Calculated properties

r2SCAN+rVV10 gives the reaction O-H* + MoCl5 → O-MoCl4* + HCl at a full inhibitor layer of trimethoxy(propyl)silane (bound by Si(nPr)(OMe)3 + H* → SiC5H13O2* + CH4O; 2.3 per nm²), less one molecule per cell, on hydroxylated monoclinic ZrO2(-111), with 4.5 bridging OH per nm² (1.33 nm² cell) (remark: not checked against measurements; other bonds change too) a transition-state energy (relative to the separated reactants) of -2.52 eV, a shift of the transition-state energy by the inhibitor (inhibited less uninhibited surface, each at its best site) of -0.43 eV, a reaction energy (from the separated reactants to the adsorbed products) of -2.78 eV and a reaction energy (from the separated reactants to the separated products) of -2.65 eV. ωB97M-V//r2SCAN+rVV10 predicts that the reaction Hf(NMe2)4 → Hf(NMe2)3* + NMe2* (Hf(NMe2)4 = tetrakis(dimethylamido)hafnium) at a full inhibitor layer of (dimethylamino)trimethylsilane (bound by SiMe3(NMe2) + H* → SiC3H9* + C2H7N; 3.1 per nm²) on m-HfO2(-111) with surface hydroxyls present as bridging OH (2.3 nm⁻²) and terminal OH (2.3 nm⁻²) (lateral cell area: 1.31 nm²) (remark: not checked against measurements; from a constrained structure, not a true saddle) has a transition-state energy (relative to the separated reactants) of 3.53 eV, an activation barrier (from the adsorbed state) of 4.29 eV and a shift of the transition-state energy by the inhibitor (inhibited less uninhibited surface, each at its best site) of 6.06 eV. rev-vdW-DF2//r2SCAN+rVV10 predicts that the reaction Y(MeCp)3 → Y(MeCp)2* + MeCp* (Y(MeCp)3 = tris(methylcyclopentadienyl)yttrium) at a full inhibitor layer of butanethiol (bound by BuSH → C4H9S* + ½ H2; 5.6 per nm²) on bare TiN(100) (1.78 nm² cell) (remark: not checked against measurements; a structure isn't fully relaxed; a surface atom is drawn up, over an unknown barrier; from a constrained structure, not a true saddle; its electronic state is in doubt; the reference layer relaxed to a lower form) has a transition-state energy (relative to the separated reactants) of 7.92 eV, an activation barrier (from the adsorbed state) of 8.41 eV and a shift of the transition-state energy by the inhibitor (inhibited less uninhibited surface, each at its best site) of 8.29 eV. optB88-vdW//r2SCAN+rVV10 predicts that the reaction Ru(EtCp)2 → C14H17Ru* + H* (by C-H scission; Ru(EtCp)2 = bis(ethylcyclopentadienyl)ruthenium) at a full inhibitor layer of imidazole (bound by imidazole → C3H3N2* + ½ H2; 6.1 per nm²), less one molecule per cell, on bare Cu(111) slab (lateral cell area: 1.48 nm²) (remark: not checked against measurements) has a transition-state energy (relative to the separated reactants) of 1.47 eV, an activation barrier (from the adsorbed state) of 2.34 eV, a shift of the transition-state energy by the inhibitor (inhibited less uninhibited surface, each at its best site) of 1.30 eV and a reaction energy (from the separated reactants to the adsorbed products) of 0.56 eV. optB88-vdW//r2SCAN+rVV10 predicts that the reaction [C4H7O]* + HfCp2Me2 → Me* + [C4H7O]Hf(C5H5)2Me* (HfCp2Me2 = bis(cyclopentadienyl)dimethylhafnium) at a full inhibitor layer of butanal (bound by butanal → C4H7O* + ½ H2; 3.8 per nm²), less one molecule per cell, on bare Ru(0001) slab (lateral cell area: 1.57 nm²) (remark: not checked against measurements; from a constrained structure, not a true saddle) has a transition-state energy (relative to the separated reactants) of -0.84 eV and an activation barrier (from the adsorbed state) of 0.23 eV. optB88-vdW//r2SCAN+rVV10 gives the reaction [C8H18O3P]* + Ru(tmm)(CO)3 → [C8H18O3P]Ru(tmm)(CO)2* + CO (Ru(tmm)(CO)3 = tricarbonyl(trimethylenemethane)ruthenium) at a full inhibitor layer of octylphosphonic acid (bound by OctPO3H2 + OH* → PC8H18O3* + H2O; 4.1 per nm²) on amorphous SiO2 with 4.1×10¹⁴ OH/cm² (lateral cell area: 1.45 nm²) (remark: not checked against measurements; from a constrained structure, not a true saddle; one patch of a glass that a learned potential made; the slab has a lower form) a transition-state energy (relative to the separated reactants) of 3.65 eV and an activation barrier (from the adsorbed state) of 4.42 eV. rev-vdW-DF2//r2SCAN+rVV10 predicts that the reaction Si(OH)(OtBu)3 → Si(OH)(OtBu)2* + OtBu* (Si(OH)(OtBu)3 = tris(tert-butoxy)(hydroxy)silane) at a full inhibitor layer of aniline (bound by aniline → C6H6N* + ½ H2; 2.6 per nm²), less one molecule per cell, on bare Mo(110) (1.54 nm² cell) (remark: not checked against measurements) has a transition-state energy (relative to the separated reactants) of 1.42 eV, an activation barrier (from the adsorbed state) of 2.65 eV, a shift of the transition-state energy by the inhibitor (inhibited less uninhibited surface, each at its best site) of 2.82 eV and a reaction energy (from the separated reactants to the adsorbed products) of 0.30 eV. optB88-vdW//r2SCAN+rVV10 predicts that the reaction O-H* + TiCl4 → O-TiCl3* + HCl at a full inhibitor layer of (dimethylamino)trimethylsilane (bound by SiMe3(NMe2) + H* → SiC3H9* + C2H7N; 3.4 per nm²), less one molecule per cell, on amorphous TiO2 with 4.1×10¹⁴ OH/cm² (lateral cell area: 1.46 nm²) (remark: not checked against measurements; one patch of a glass that a learned potential made) has a transition-state energy (relative to the separated reactants) of -0.25 eV, an activation barrier (from the adsorbed state) of 0.68 eV, a shift of the transition-state energy by the inhibitor (inhibited less uninhibited surface, each at its best site) of 0.75 eV, a reaction energy (from the separated reactants to the adsorbed products) of -0.83 eV and a reaction energy (from the separated reactants to the separated products) of -0.48 eV. HSE06-D3(BJ)//r2SCAN+rVV10 gives the reaction [C2H5O]* + MoCl5 → Cl* + [C2H5O]MoCl4 at a full inhibitor layer of ethanol (bound by EtOH + OH* → C2H5O* + H2O; 3.4 per nm²), less one molecule per cell, on model native oxide of W: a-WO3, 4.1 OH nm⁻² (lateral cell area: 1.46 nm²) (remark: not checked against measurements; a higher saddle may lie on the way; a lower path may exist; an unconfirmed saddle; one patch of a glass that a learned potential made) a transition-state energy (relative to the separated reactants) of 1.00 eV and an activation barrier (from the adsorbed state) of 2.14 eV. r2SCAN+rVV10 predicts that the reaction Ru(tmm)(CO)3 → C7H5O3Ru* + H* (by C-H scission; Ru(tmm)(CO)3 = tricarbonyl(trimethylenemethane)ruthenium) at a full inhibitor layer of 3-hexyne (bound by hexyne → C6H9* + ½ H2; 3.0 per nm²), less one molecule per cell, on bare Pt(111) slab (lateral cell area: 1.67 nm²) (remark: not checked against measurements) has a transition-state energy (relative to the separated reactants) of -0.21 eV, an activation barrier (from the adsorbed state) of 0.47 eV, a shift of the transition-state energy by the inhibitor (inhibited less uninhibited surface, each at its best site) of 2.82 eV and a reaction energy (from the separated reactants to the adsorbed products) of -0.54 eV. optB88-vdW//r2SCAN+rVV10 gives the reaction Hf(NMe2)4 → C8H23HfN4* + H* (by C-H scission; Hf(NMe2)4 = tetrakis(dimethylamido)hafnium) at a full inhibitor layer of butanal (bound by butanal → C4H7O* + ½ H2; 6.1 per nm²), less one molecule per cell, on bare Co(0001) (1.47 nm² cell) (remark: not checked against measurements; an unconfirmed saddle; the inhibitors move aside, over an unknown barrier; the reference layer relaxed to a lower form) a transition-state energy (relative to the separated reactants) of 0.92 eV and an activation barrier (from the adsorbed state) of 1.77 eV. HSE06-D3(BJ)//r2SCAN+rVV10 gives the reaction O-H* + HfCl4 → O-HfCl3* + HCl at a full inhibitor layer of butanethiol (bound by BuSH + OH* → C4H9S* + H2O; 5.5 per nm²), less one molecule per cell, on hydroxylated wurtzite ZnO(0001) (5.6 bridging OH/nm²) (lateral cell area: 1.44 nm²) (remark: not checked against measurements; from a constrained structure, not a true saddle; the polar slab has an unscreened field; the top may be a constrained point on the way into the layer) a transition-state energy (relative to the separated reactants) of -0.32 eV and a shift of the transition-state energy by the inhibitor (inhibited less uninhibited surface, each at its best site) of 2.81 eV. ωB97M-V//r2SCAN+rVV10 gives the reaction Ru(C5H5)* + H2 → RuH* + CpH on amorphous Al2O3 (7.2 OH nm⁻²) after the ligand exchange O-H* + RuCp2 → O-Ru(C5H5)* + CpH (lateral cell area: 1.11 nm²) (remark: not checked against measurements; a lower path may exist; one patch of a glass that a learned potential made; the slab has a lower form) a transition-state energy (relative to the separated reactants) of 1.25 eV. HSE06-D3(BJ)//r2SCAN+rVV10 gives the reaction Ge-H* + Ru(tmm)(CO)3 → Ge-Ru(CO)3(tmm·H)* (Ru(tmm)(CO)3 = tricarbonyl(trimethylenemethane)ruthenium) at a full inhibitor layer of (dimethylamino)trimethylsilane (bound by SiMe3(NMe2) + H* → SiC3H9* + C2H7N; 3.3 per nm²), less one molecule per cell, on Si0.5Ge0.5(100), with OH on each dimer's Si and H on its Ge, on alternate sides of the row (1.22 nm² cell) (remark: not checked against measurements; from a constrained structure, not a true saddle; one random arrangement of the alloy) a transition-state energy (relative to the separated reactants) of 0.63 eV, an activation barrier (from the adsorbed state) of 1.22 eV and a shift of the transition-state energy by the inhibitor (inhibited less uninhibited surface, each at its best site) of -0.30 eV. rev-vdW-DF2//r2SCAN+rVV10 gives the reaction N-H* + Ru(EtCp)2 → N-Ru(EtCp)* + EtCpH (Ru(EtCp)2 = bis(ethylcyclopentadienyl)ruthenium) at a full inhibitor layer of (3-aminopropyl)triethoxysilane (bound by APTES → SiC9H22NO3* + H*; 1.7 per nm²), less one molecule per cell, on non-crystalline Si3N4 with 4.3 surface NH2 and 4.3 surface NH per square nanometer (lateral cell area: 1.16 nm²) (remark: not checked against measurements; an unconfirmed saddle; its edge-sharing tetrahedra may be unusually reactive; one patch of a glass that a learned potential made; the slab has a lower form) a transition-state energy (relative to the separated reactants) of 1.40 eV, an activation barrier (from the adsorbed state) of 2.47 eV and a shift of the transition-state energy by the inhibitor (inhibited less uninhibited surface, each at its best site) of -0.22 eV. r2SCAN+rVV10 gives the reaction MoOF3* + H2 → MoHF3(OH)* on amorphous MoO3 with 4.1 OH per nm² (a model of molybdenum's native oxide), carrying the product of O-H* + MoOF4 → O-MoOF3* + HF (1.46 nm² cell) (remark: not checked against measurements; from a constrained structure, not a true saddle; one patch of a glass that a learned potential made; the precursor's own reaction is doubtful) a transition-state energy (relative to the separated reactants) of 2.08 eV.